Simulation summary

r²SCAN run on TiN [Fm-3m, cubic], cleavage along a (100) plane decorated with C interstitials, areal density of C 2.79 per nm² (1 every 4 planar primitive cells), neutral cell, cleaved between layers 2.12 Å apart with Ti and N outermost on each face, C on the surface after separation and relaxation finished: partial charge on carbon from Bader analysis = -0.70 e, minimum C-N distance = 1.343 Å, height h_C above the highest host surface atom = -0.97 Å
r2SCAN on r2SCAN+rVV10 geometries run on clean W(110), C atom (bonded to H and 2 C, and to 2 W of the surface; C-C 1.44 to 1.46 Å, C-surface W 2.54 to 2.62 Å) of intact adsorbed benzotriazole, adsorbate coverage of 0.88 per nm² finished: ground-state Bader charge of C = -0.18 e, C Bader charge (core-hole state, incl. hole charge) = -1.23 e, core-hole-induced increase in the adsorbate's Bader electron count (overestimates CT) = 0.86
r2SCAN on r2SCAN+rVV10 geometries run on clean Al(111), C atom (in C4H10AlO; bonded to 3 H and C; one of 2 alike) of the adsorbed product of the step AlMe2(OiPr) → AlMe(OiPr)* + Me*, adsorbate coverage of 0.91 per nm² (remark: the product may have lower forms) finished: ground-state Bader charge of C = -0.04 e
r2SCAN on r2SCAN+rVV10 geometries run on clean AlN(10-10), C atom (bonded to H, 2 C and N; one of 2 alike) of intact adsorbed SiH3(NiPr2), adsorbate coverage of 1.08 per nm² (remark: at best metastable, as a reacted form is lower) finished: ground-state Bader charge of C = 0.27 e, C Bader charge (core-hole state, incl. hole charge) = -0.75 e, core-hole-induced increase in the adsorbate's Bader electron count (overestimates CT) = 0.15, full span of initial-state C 1s XPS shifts within the set of like atoms (highest − lowest) = 0.11 eV
r2SCAN on r2SCAN+rVV10 geometries run on clean (-111) face of ZrO2 in the monoclinic phase, C atom (bonded to 3 H and N; C-N 1.43 Å) of intact adsorbed Ta(NMe2)5, adsorbate coverage of 0.75 per nm² (remark: partly dissociated, with a bond stretched by over 18%) finished: ground-state Bader charge of C = 0.42 e, C Bader charge (core-hole state, incl. hole charge) = -0.73 e, core-hole-induced increase in the adsorbate's Bader electron count (overestimates CT) = 0.13
r2SCAN on r2SCAN+rVV10 geometries run on hydroxylated α-Al2O3(1-102), with 4.1 terminal OH and 4.1 bridging OH per nm², C atom (bonded to H and 2 C; 2.4 Å above the adsorbate-free surface's top heavy atom; one of 2 alike) of intact adsorbed pyridine, coverage 0.82 per nm² finished: ground-state Bader charge of C = -0.02 e, C Bader charge (core-hole state, incl. hole charge) = -1.24 e, core-hole-induced increase in the adsorbate's Bader electron count (overestimates CT) = 0.14, full span of initial-state C 1s XPS shifts within the set of like atoms (highest − lowest) = 0.10 eV
r2SCAN on r2SCAN+rVV10 geometries run on Ge(100)-(2×1), with one SH and one H on each dimer, and every SH on the same side of the row, C atom (in C2H6Al; bonded to 3 H and Al; one of 2 alike) of the adsorbed product of the step S-H* + AlMe3 → S-AlMe2* + CH4, coverage 0.78 per nm² (remark: the product may have lower forms) finished: ground-state Bader charge of C = -0.62 e, C Bader charge (core-hole state, incl. hole charge) = -1.36 e, core-hole-induced increase in the adsorbate's Bader electron count (overestimates CT) = 0.14, full span of initial-state C 1s XPS shifts within the set of like atoms (highest − lowest) = 0.14 eV
r2SCAN on r2SCAN+rVV10 geometries run on amorphous Ta2O5 with 4.7 OH per nm², C atom (in C8H26HfN4; bonded to 3 H and N; C-N 1.45 Å; one of 7 alike) of reacted Hf(NMe2)4 (turned into C8H26HfN4 (with H2 from the slab, on O)), coverage 0.79 per nm² (remark: one small patch, and a learned potential made the glass; the surface is metastable, as it has a lower form; other products may be lower) finished: ground-state Bader charge of C = 0.47 e, C Bader charge (core-hole state, incl. hole charge) = -0.76 e, core-hole-induced increase in the adsorbate's Bader electron count (overestimates CT) = 0.11, full span of initial-state C 1s XPS shifts within the set of like atoms (highest − lowest) = 0.51 eV
r2SCAN on r2SCAN+rVV10 geometries run on clean (001) face of HfO2 in the monoclinic phase, C atom (in C4F4; bonded to F and 2 C) of reacted hexafluorobutadiene (split into C4F4 (on Hf and O) and 2 × F (on Hf)), adsorbate coverage of 0.95 per nm² (remark: the surface is metastable, as it has a lower form; other products may be lower) finished: ground-state Bader charge of C = 0.55 e
r2SCAN on r2SCAN+rVV10 geometries run on dehydrated a-SiO2 surface carrying free OH groups (1.4 per nm²) alongside strained, exposed Si atoms, C atom (bonded to 2 H, N and C; one of 4 alike) of intact adsorbed SiH2(NEt2)2, adsorbate coverage of 0.69 per nm² (remark: one small patch, and a learned potential made the glass; the surface is metastable, as it has a lower form; at best metastable, as a reacted form is lower) finished: ground-state Bader charge of C = 0.40 e, C Bader charge (core-hole state, incl. hole charge) = -0.75 e, core-hole-induced increase in the adsorbate's Bader electron count (overestimates CT) = 0.07, full span of initial-state C 1s XPS shifts within the set of like atoms (highest − lowest) = 0.42 eV
r2SCAN on r2SCAN+rVV10 geometries run on bare Cu2O(111), C atom (bonded to 2 O and C) of intact adsorbed acetic acid, coverage 0.81 per nm² (remark: another termination may be more stable; the surface is metastable, as it has a lower form; includes a rearrangement of the slab) finished: ground-state Bader charge of C = 1.60 e
r2SCAN on r2SCAN+rVV10 geometries run on TiO2(101) (anatase, clean surface), C atom (bonded to 3 H and Si; one of 3 alike) of intact adsorbed SiMe3(NMe2), adsorbate coverage of 0.86 per nm² finished: ground-state Bader charge of C = -0.76 e, C Bader charge (core-hole state, incl. hole charge) = -1.38 e, core-hole-induced increase in the adsorbate's Bader electron count (overestimates CT) = 0.10, full span of initial-state C 1s XPS shifts within the set of like atoms (highest − lowest) = 0.32 eV
r2SCAN on r2SCAN+rVV10 geometries run on bare Cu(111), C atom (bonded to 3 H and C; one of 4 alike) of intact adsorbed Hf(NEtMe)4, coverage 0.67 per nm² (remark: the hole is probably overscreened in this small cell; a charge-transfer final state, so the main line may lie higher) finished: C Bader charge (core-hole state, incl. hole charge) = -1.13 e, core-hole-induced increase in the adsorbate's Bader electron count (overestimates CT) = 0.61
r2SCAN on r2SCAN+rVV10 geometries run on fluorine-passivated Si(111) surface with one F per outermost Si atom, C atom (bonded to H, N and C; one of 2 alike) of intact adsorbed pyridine, adsorbate coverage of 0.87 per nm² (remark: an idealized termination) finished: ground-state Bader charge of C = 0.40 e
r²SCAN run on 4H-SiC [P63mc, hexagonal], Ga–F complex (Ga(Si)–F(i)), 4H, q = 0, Si site (4 × C at 1.89–1.90 Å) finished: mean Bader charge on 2 C atoms at 2.1 Å from the defect centre = -2.53 e, Bader partial charge q on one carbon atom lying 2.2 Å from the defect center = -1.54 e, Bader partial charge q on one carbon atom lying 2.4 Å from the defect center = -2.53 e, mean Bader charge on 2 Si atoms at 2.8 Å from the defect centre = 2.77 e, mean Bader charge on 2 Si atoms at 3.1 Å from the defect centre = 2.79 e, Bader partial charge q on one silicon atom lying 3.2 Å from the defect center = 2.78 e
r2SCAN on r2SCAN+rVV10 geometries run on hydroxyl-terminated wurtzite ZnO(0001) with bridging OH at a surface density of 5.6 nm⁻², C atom (in CH3; bonded to 3 H, and to Zn of the surface) of reacted AlMe3 (split into C2H6Al (on O) and CH3 (on Zn)), adsorbate coverage of 0.92 per nm² (remark: the slab has an unscreened polarization field; other products may be lower) finished: ground-state Bader charge of C = -0.38 e, C Bader charge (core-hole state, incl. hole charge) = -1.18 e, core-hole-induced increase in the adsorbate's Bader electron count (overestimates CT) = 0.35
r2SCAN on r2SCAN+rVV10 geometries run on clean Ru(0001), C atom (bonded to O and Co) of intact adsorbed Co(CO)3(NO), adsorbate coverage of 0.99 per nm² (remark: partly dissociated, with a bond stretched by over 18%) finished: ground-state Bader charge of C = 1.00 e, C Bader charge (core-hole state, incl. hole charge) = 0.38 e, core-hole-induced increase in the adsorbate's Bader electron count (overestimates CT) = 0.93
r2SCAN on r2SCAN+rVV10 geometries run on bare β-Si3N4(0001), C atom (bonded to 3 H and C; 2.3 Å above the adsorbate-free surface's top heavy atom) of intact adsorbed SiH2(NEt2)2, coverage 0.67 per nm² (remark: the surface is metastable, as it has a lower form; partly dissociated, with a bond stretched by over 18%; at best metastable, as a reacted form is lower) finished: ground-state Bader charge of C = 0.01 e, C Bader charge (core-hole state, incl. hole charge) = -1.11 e, core-hole-induced increase in the adsorbate's Bader electron count (overestimates CT) = 0.11
r2SCAN on r2SCAN+rVV10 geometries run on Ir(111)-(2×2) with 0.25 ML of O in fcc sites, C atom (bonded to 2 H and O, and to Ir of the surface) of intact adsorbed HCHO, adsorbate coverage of 0.98 per nm² (remark: at best metastable, as a reacted form is lower) finished: ground-state Bader charge of C = 0.30 e, C Bader charge (core-hole state, incl. hole charge) = -0.54 e, core-hole-induced increase in the adsorbate's Bader electron count (overestimates CT) = 0.81
r²SCAN run on HfZrO4 [Pc], C on O's site next to Ta on Hf's site, polar orthorhombic phase, Hf and Zr in alternate (001) planes, charge -3, on the O site with 2 Hf at 2.13 to 2.25 Å and 2 Zr at 2.13 to 2.26 Å, atom: C with 1 Ta at 1.98 Å, 2 Zr at 2.14 to 2.17 Å and 1 Hf at 2.20 Å, part of the defect finished: ground-state Bader charge of C = -1.76 e
r2SCAN on r2SCAN+rVV10 geometries run on bare Pt(111), C atom (in C11H10Co2O5; bonded to O and Co; C-O 1.14 Å, C-Co 1.72 Å) of the adsorbed product of the step CCTBA → CO* + C11H10Co2O5* (CCTBA dissociates at its Co-C bond), coverage 0.94 per nm² (remark: the program warned about the relaxation's electronic state; the product may have lower forms) finished: ground-state Bader charge of C = 1.07 e, C Bader charge (core-hole state, incl. hole charge) = 0.41 e, core-hole-induced increase in the adsorbate's Bader electron count (overestimates CT) = 0.98
r2SCAN on r2SCAN+rVV10 geometries run on bare Rh(111), C atom (bonded to H and 2 C, and to Rh of the surface; one of 3 alike) of intact adsorbed Ru(EtCp)2, coverage 1.01 per nm² (remark: partly dissociated, with a bond stretched by over 18%) finished: ground-state Bader charge of C = -0.08 e, C Bader charge (core-hole state, incl. hole charge) = -1.15 e, core-hole-induced increase in the adsorbate's Bader electron count (overestimates CT) = 0.90, full span of initial-state C 1s XPS shifts within the set of like atoms (highest − lowest) = 0.10 eV
r2SCAN on r2SCAN+rVV10 geometries run on bare, unpassivated NiSi(010) (space group No. 62, Pnma setting, b shortest), C atom (bonded to 3 H and N; one of 8 alike) of intact adsorbed Sn(NMe2)4, adsorbate coverage of 0.44 per nm² (remark: the thin slab distorts; the surface is metastable, as it has a lower form; at best metastable, as a reacted form is lower) finished: ground-state Bader charge of C = 0.36 e, full span of initial-state C 1s XPS shifts within the set of like atoms (highest − lowest) = 0.34 eV
r2SCAN on r2SCAN+rVV10 geometries run on hydroxylated β-Ga2O3(010), with 5.8 terminal OH and 5.8 bridging OH per nm², C atom (in CHO2; bonded to H and 2 O) of the adsorbed product of the step OH* + HCOOH → O2CH* + H2O, coverage 0.73 per nm² (remark: the product may have lower forms; less sure, as electrons probably drifted into a level that the hole pulls down) finished: C Bader charge (core-hole state, incl. hole charge) = 0.46 e, core-hole-induced increase in the adsorbate's Bader electron count (overestimates CT) = 0.25
r2SCAN on r2SCAN+rVV10 geometries run on fluorinated bixbyite Y2O3(111) at a bridging F coverage of 3.1 nm⁻², C atom (in C2H3O2; bonded to 2 O and C) of reacted acetic acid (split into C2H3O2 (on Y) and H (on O)), adsorbate coverage of 0.52 per nm² (remark: other products may be lower) finished: ground-state Bader charge of C = 1.64 e